Simulation summary

Compound; Symmetry; Case; Method; Remark; Result
tetragonal Cd2ScGe; P4/mmm, no. 123; -; LDA; without LO-TO splitting; highest Γ-point phonon frequency 220 cm-1
tetragonal Ga4SnSb2Te; I-42m, no. 121; at 8 GPa; HSE06; -; calculated Eg (direct) 1.335 eV
Cs2ZnSi; Cmcm; -; SCAN; -; E_f -0.1 eV per atom
monoclinic La6As2SbBi3; C2/m, no. 12; -; PET-MAD-S 1.6 (machine-learned potential); without LO-TO splitting; highest Γ-point phonon frequency 141 cm-1
monoclinic Na2LiTaSSe3; Cm, no. 8; -; PBEsol; -; bulk modulus B0 9 GPa
rhombohedral MgLu2CoO6; R-3, no. 148; -; PBEsol+SOC; -; "density of states within about 0.2 eV of the Fermi energy 0.503 states/eV per atom; maximum local spin moment 0.736 μ_B; highest atom-resolved orbital moment mL in absolute value 0.063 μ_B"
trigonal AgSnGaF6; P3, no. 143; -3% biaxial strain in the (0001) plane; PBEsol; without LO-TO splitting; highest Γ-point phonon frequency 515 cm-1
rhombohedral Na2MoBr6; R-3, no. 148; -4.5% uniaxial strain along [11-20]; SOGGA; -; "density of states within about 0.2 eV of the Fermi energy 0.600 states/eV per atom; spin polarization around the Fermi energy 100 %; maximum local spin moment 1.692 μ_B"